Computed values

Bi3SbPO4Cl [P1]; PBE; a-axis length: 3.854 Å; unit cell dimension b: 6.628 Å; c lattice constant: 8.028 Å; ρ$_{calc}$: 7.614 g/cm^3; nearest-neighbor distance averaged over all atoms: 2.344 Å; avg. distance from P to its 4 NNs: 2.892 Å
Al$_{3}$InAsPSb$_{2}$ [Pmm2, No. 25]; r2SCAN; a-axis length: 4.238 Å; unit cell dimension b: 8.410 Å; c lattice constant: 5.984 Å
AlInSb$_{2}$ [P-4m2, No. 115]; PBE; a-axis length: 4.526 Å; c lattice constant: 6.413 Å; ρ$_{calc}$: 4.870 g/cm^3; nearest-neighbor distance averaged over all atoms: 2.743 Å; avg. distance from In to its 4 NNs: 2.838 Å
PtRhO$_{4}$ [Cmmm, No. 65]; PBEsol; a-axis length: 6.343 Å; unit cell dimension b: 6.386 Å; c lattice constant: 3.128 Å
lead bromide (PbBr$_{2}$) [P6$_{3}$mc, No. 186]; rev-vdW-DF2; a-axis length: 4.423 Å; c lattice constant: 12.60 Å; ρ$_{calc}$: 5.708 g/cm^3; nearest-neighbor distance averaged over all atoms: 3.058 Å; average interlayer spacing: 6.300 Å [measured: PbBr2 (Pnma): density = 6.7 g/cm³]
tetragonal hafnium oxide, Nb substituting for Hf (NbHf), 1 out of 8; r2SCAN; a-axis length: 3.562 Å; c lattice constant: 5.151 Å; mean dopant-site bond length (CN = 4): 2.007 Å; relative variation of the volume per atom: -0.371 %
Cd$_{4}$MgSSe$_{4}$ [Imm2, No. 44]; PBEsol; a-axis length: 4.257 Å; unit cell dimension b: 4.260 Å; c lattice constant: 29.81 Å
zinc metasilicate (ZnSiO$_{3}$) [R32, No. 155]; PBE; a-axis length: 4.971 Å; c lattice constant: 12.90 Å